Calculations on SrSbBiO6 (space group No. 149) (-3% uniaxial strain along [11-20]) with OFR2 yield an energy relative to the unstrained cell of 5.203 meV/atom and a uniaxial stress, positive in tension of -3.546 GPa.
Calculations on SiSn (space group R3m) with DFT-r2SCAN (remark: without LO-TO splitting) yield a highest zone-center phonon of 352 cm-1.
Calculations on Li2Ni4AsP3 (space group No. 38) with DFT-PBEsol yield a density of states within about 0.4 eV of the Fermi level of 0.519 states/eV per atom, a shear modulus (Hill average) of 36.37 GPa, a Young's modulus (Hill average) of 99.31 GPa, a highest zone-centre vibration of the computed cell of 468.8 cm⁻¹, an energy of mixing from LiNi2P2 and LiNi2As2 in the I4/mmm structure of 8.328 meV/atom and a Poisson's ratio (Hill average) of 0.365.
Calculations on Al3PO7 (space group No. 160) with DFT-PBEsol yield a hole mass (harmonic mean over directions) of 2.776 m_e, a shear modulus (Hill average) of 88.10 GPa, a Young's modulus (Hill average) of 226.8 GPa, an elastic constant C11 of 285.0 GPa and an elastic constant C12 of 114.1 GPa.